- gaseous PdF3⁻, singlet, anion of: palladium trifluoride: ωB97X-D3(BJ) Hirshfeld atomic charge of Pd 0.57 e, lowest Hirshfeld (stockholder) charge at any one fluorine centre -0.55 e, maximum F partial atomic charge (Hirshfeld) -0.48 e